Formula & System & Method & Remark & Result \\
\hline
P-4m2 phase of InAlP2 with silicon substituted for 6.25% of its indium atoms (6.8×10²⁰ dopants per cm³) & ordered alloy supercell, periodic charge-neutral doping, pristine r2SCAN lattice constants, SOC not included & LAK on r2SCAN geometries & the same calculation in HSE06 missed its lab check; the sampled k-points may miss some valleys & εF − εv 2.491 eV; conduction-electron optical mass m_opt 0.486 m0; unscreened plasma frequency 1.39 eV \\
Zn2SnO4 (P4122) with W at 1.5×10²¹ cm⁻³ on 12.5% of Sn sites & periodic neutral impurities, r2SCAN lattice of the undoped host, spin-orbit coupling neglected & LAK on r2SCAN geometries & the same calculation in HSE06 missed its lab check; the band is ill-defined, so it's taken as rigid; dopant states pin the Fermi level, so the carrier count is an estimate & εF − εv 2.712 eV; upward shift of the absorption onset energy 0.443 eV \\
GaSb:S (F-43m, [S] = 1.1×10²¹ cm⁻³, 6.25% of the Sb sublattice) & neutral dopants in a periodic supercell, lattice constants fixed at the undoped r2SCAN+rVV10 values, without SOC & TASK on r2SCAN geometries & the same calculation in HSE06 missed its lab check; the band is ill-defined at some k-points; the Fermi level is uncertain; the sampled k-points may miss some valleys & εF − εv 1.381 eV; upward shift of the absorption onset energy 0.566 eV \\
GaSb:Si (F-43m, [Si] = 1.1×10²¹ cm⁻³, 6.25% of the Ga sublattice) & neutral dopants in a periodic supercell, lattice constants fixed at the undoped r2SCAN+rVV10 values, without SOC & LAK on r2SCAN geometries & the same calculation in HSE06 missed its lab check; the sampled k-points may miss some valleys & εF − εv 1.258 eV; upward shift of the absorption onset energy 0.552 eV; conduction-electron optical mass m_opt 0.214 m0; unscreened plasma frequency 2.66 eV \\
Bi-doped diamond (Fd-3m) with [Bi] = 5.5×10²¹ cm⁻³ (3.12 at.% on C sites) & periodic neutral impurities, r2SCAN lattice of the undoped host, spin-orbit coupling neglected & HSE06 on r2SCAN geometries & this method missed its lab check; the band is ill-defined, so it's taken as rigid; dopant states pin the Fermi level, so the carrier count is an estimate & εF − εv 4.569 eV \\
Si-doped BAs (F-43m, 5.7×10²⁰ cm⁻³, 1.56% of B sites substituted) & periodic neutral impurities, r2SCAN lattice of the undoped host, spin-orbit coupling neglected & TASK on r2SCAN geometries & the same calculation in HSE06 missed its lab check & εF − εv 1.723 eV; conduction-electron optical mass m_opt 0.316 m0; unscreened plasma frequency 1.58 eV \\
R3m InGaZnO4 with 11.1% of the Zn atoms replaced by As (1.4×10²¹ cm⁻³) & Ga/Zn layered crystal (distinct Ga and Zn layers), neutral dopant superlattice, pristine r2SCAN lattice constants, dopant site symmetry 1, without spin-orbit coupling & TASK on r2SCAN geometries & the same calculation in HSE06 missed its lab check; another form is close in energy, and other methods may prefer it & εF − εv 3.869 eV; upward shift of the absorption onset energy 1.214 eV; conduction-electron optical mass m_opt 0.501 m0; unscreened plasma frequency 1.94 eV \\
MgZnO2, Pmc2₁ phase, with 12.5% of Mg replaced by Si (2.6 × 10^21 cm^-3) & ordered alloy supercell, periodic charge-neutral doping, pristine r2SCAN lattice constants, SOC not included & LAK on r2SCAN geometries & the same calculation in HSE06 missed its lab check; the Fermi level is uncertain & εF − εv 4.768 eV; upward shift of the absorption onset energy 1.947 eV \\
Sn-doped GaP (F-43m, 7.7×10²⁰ cm⁻³, 3.12% of Ga sites substituted) & periodic neutral impurities, r2SCAN lattice of the undoped host, spin-orbit coupling neglected & DFT (r2SCAN) & the same calculation in HSE06 missed its lab check; the sampled k-points may miss some valleys & εF − εv 2.018 eV; conduction-electron optical mass m_opt 0.436 m0; unscreened plasma frequency 1.56 eV \\
cubic BN (F-43m) with Ge on 3.12% of the B sites (2.7×10²¹ cm⁻³) & periodic array of neutral dopants, at the undoped r2SCAN lattice, no spin-orbit coupling & HSE06 on r2SCAN geometries & this method missed its lab check & εF − εv 6.315 eV; conduction-electron optical mass m_opt 0.427 m0; unscreened plasma frequency 2.93 eV \\
P-4m2 phase of InAlP2 with silicon substituted for 3.12% of its aluminum atoms (3.4×10²⁰ dopants per cm³) & ordered alloy supercell, periodic charge-neutral doping, pristine r2SCAN lattice constants, SOC not included & LAK on r2SCAN geometries & the same calculation in HSE06 missed its lab check; the sampled k-points may miss some valleys & εF − εv 2.443 eV; conduction-electron optical mass m_opt 0.479 m0; unscreened plasma frequency 0.989 eV \\